{"formula": "cubic SrS (100) on top of cubic MgS (100)", "xc": "r2SCAN+rVV10", "work of separation [J/m2]": 0.391, "minimum atom–atom distance between film and substrate [Å]": 2.60, "interfacial dipole energy [eV]": -0.589}
{"formula": "P4/mmm BaNb4O6(001) on P4/nmm LaOCl(001)", "xc": "r2SCAN+rVV10", "minimum atom–atom distance between film and substrate [Å]": 2.67, "interfacial dipole energy [eV]": 0.0607}
{"formula": "Pnnm CaCl2(010) on Cm B4C(010), fit 2", "xc": "r2SCAN+rVV10", "minimum atom–atom distance between film and substrate [Å]": 1.82, "interfacial dipole energy [eV]": 0.652}
{"formula": "rhombohedral Ni3S2 (10-11) on top of orthorhombic GaO2H (100)", "xc": "r2SCAN+rVV10", "remark": "this method failed a lab check: work of separation", "work of separation [J/m2]": 0.346}
{"formula": "W3Al on amorphous Al2O3", "xc": "r²SCAN", "remark": "a learned potential made the glass", "workfunction of the detached gate metal [eV]": 4.21, "rigid work of separation [J/m2]": 2.05}
{"formula": "rhombohedral perovskite PrAlO3 (11-20) on top of cubic CdS (110)", "xc": "r2SCAN+rVV10", "work of separation [J/m2]": 0.827, "minimum atom–atom distance between film and substrate [Å]": 2.21, "interfacial dipole energy [eV]": -0.191}
{"formula": "amorphous Si0.6Sc0.4O1.8 on 4H-SiC", "xc": "dielectric-dependent PBE0", "remark": "a learned potential made the glass", "calculated band-gap energy of the gate insulator [eV]": 7.85}
{"formula": "cubic LaN (100) on top of tetragonal CuGaS2 (101)", "xc": "r2SCAN+rVV10", "work of separation [J/m2]": 1.03, "minimum atom–atom distance between film and substrate [Å]": 1.90, "interfacial dipole energy [eV]": -1.70}
{"formula": "monoclinic MgV2O6 (001) on top of cubic AlAs (110)", "xc": "r2SCAN+rVV10", "work of separation [J/m2]": 0.789, "minimum atom–atom distance between film and substrate [Å]": 1.77, "interfacial dipole energy [eV]": -0.638}
{"formula": "cubic AlAs (110) on top of orthorhombic Ca3SiO (100)", "xc": "r2SCAN+rVV10", "work of separation [J/m2]": 1.11, "minimum atom–atom distance between film and substrate [Å]": 2.28, "interfacial dipole energy [eV]": 2.60}
{"formula": "face-centered cubic Pd (111) on top of orthorhombic MgB7 (011)", "xc": "r2SCAN+rVV10", "remark": "this method failed a lab check: work of separation", "work of separation [J/m2]": 3.77}
{"formula": "trigonal BaMg2P2 (0001) on top of cubic SiGe (110), fit 2", "xc": "r2SCAN+rVV10", "work of separation [J/m2]": 1.04, "minimum atom–atom distance between film and substrate [Å]": 2.34, "interfacial dipole energy [eV]": -1.80}
{"formula": "orthorhombic Ru5Si3 (010) on top of cubic RbF (100)", "xc": "r2SCAN+rVV10", "remark": "this method failed a lab check: work of separation", "work of separation [J/m2]": 0.573}
{"formula": "monoclinic HfZrO4 (001) [ferroelectric hafnia (100)] on top of bixbyite Lu2O3 (100)", "xc": "r2SCAN+rVV10", "work of separation [J/m2]": 2.08, "minimum atom–atom distance between film and substrate [Å]": 2.08, "interfacial dipole energy [eV]": 0.166}
{"formula": "B3 AlSb (110) on top of tetragonal AgAlSe2 (101)", "xc": "r2SCAN+rVV10", "work of separation [J/m2]": 0.811, "minimum atom–atom distance between film and substrate [Å]": 2.42, "interfacial dipole energy [eV]": -0.208}
{"formula": "cubic TiN (100)/loellingite FeAs2 (101) interface", "xc": "r2SCAN+rVV10 with HSE06 band edges", "remark": "this method failed a lab check: a barrier's change between two metals on one substrate", "electron injection barrier [eV]": 0.471, "hole injection barrier [eV]": 0.853}
{"formula": "Pd2Ge on SiGe(001)", "xc": "r2SCAN with HSE06 band edges", "electron injection barrier [eV]": 0.748, "hole injection barrier [eV]": 0.286}
{"formula": "α-Ti3SiC2 (0001) on top of cubic BAs (110)", "xc": "r2SCAN+rVV10", "remark": "this method failed a lab check: work of separation", "work of separation [J/m2]": 3.62}
{"formula": "cubic BaTe (100) on a monoclinic TaON (100) substrate", "xc": "r2SCAN+rVV10 with HSE06 band edges", "band offset VBM(film) − VBM(substrate) [eV]": 1.89, "band offset CBM(film) − CBM(substrate) [eV]": 0.859}
{"formula": "fcc Ni (100) on top of tetragonal Ni2B (101)", "xc": "r2SCAN+rVV10", "work of separation [J/m2]": 4.64, "minimum atom–atom distance between film and substrate [Å]": 1.99, "ΔΦ (film relative to the substrate) [eV]": 0.0828}
{"formula": "rhombohedral Sb2Te3 (0001) on top of orthorhombic KAs (010)", "xc": "r2SCAN+rVV10", "work of separation [J/m2]": 0.320, "minimum atom–atom distance between film and substrate [Å]": 3.31, "interfacial dipole energy [eV]": 2.20}
{"formula": "P63/mmc Ti2InN(0001) on Fm-3m TiC(100)", "xc": "r2SCAN+rVV10", "work of separation [J/m2]": 4.14, "minimum atom–atom distance between film and substrate [Å]": 2.16, "ΔΦ (film relative to the substrate) [eV]": 0.274}
{"formula": "rhombohedral AlF3 (0001) on a monoclinic Y2SiO5 (11-1) substrate", "xc": "r2SCAN+rVV10 with HSE06 band edges", "band offset VBM(film) − VBM(substrate) [eV]": -4.49, "band offset CBM(film) − CBM(substrate) [eV]": -0.305}
{"formula": "Pd7Au3", "sg": "C2/m", "xc": "r²SCAN", "remark": "the magnetic order is undecided", "magnetic moment per atom [μB per atom]": 0.12}